First-principles data

With HSE06, we obtain for rhombohedral Cs2LuScTe4 (R-3m) a calculated smallest direct gap of 2.354 eV, a modulus of rigidity (Hill average) of 18.03 GPa, a Hill-averaged Young's modulus of 45.03 GPa, an elastic stiffness c11 of 53.83 GPa, an elastic stiffness c12 of 15.39 GPa and an elastic stiffness c13 of 18.01 GPa.
With HSE06, we obtain for Ag2TaNbO6 (R3) a calculated smallest direct gap of 3.648 eV and a directionally averaged hole effective mass (harmonic mean) of 1.728 m₀.
Calculations on CdS (R3m) (-1.5% uniaxial strain along [1-100]) with HSE06 yield a calculated smallest direct gap of 2.166 eV, an E(ε) − E(0) of 1.088 meV atom⁻¹ and a tension-positive uniaxial stress of -0.982 GPa. Measurements on unstrained CdS (wurtzite, P63mc) find a band gap of 2.42 eV (at Γ).
Calculations on FeSi2 (Cmce) (-1.5% biaxial strain in the (100) plane) with PBEsol0 yield a calculated smallest direct gap of 2.430 eV, an E(ε) − E(0) of 9.363 meV atom⁻¹ and a mean in-plane normal stress in the tension-positive convention of -8.663 GPa. In the lab, unstrained FeSi2 (β, Cmce) shows a smallest direct gap of 0.85 eV (298 K, optical measurements).
Calculations on orthorhombic In2O3 (diindium trioxide) (Pnma) with r2SCANh yield a calculated smallest direct gap of 1.587 eV. Experiment gives In2O3 (cubic bixbyite, Ia-3) an optical gap of 3.75 eV.
With BLYP, we obtain for rhombohedral KCN (potassium cyanide) (R3m) (pressure: 10 GPa) a calculated smallest direct gap of 5.558 eV.
Calculations on tetragonal Zn2HgS2Te (I-4m2) with HSE06 yield a calculated smallest direct gap of 1.410 eV.
Calculations on wurtzite zinc monoxide ((10-10) biaxial strain, ε = +1.2%) with r2SCANh yield a calculated smallest direct gap of 2.037 eV. Experimentally, unstrained ZnO (P63mc) has a band gap of 3.2 eV (300 K).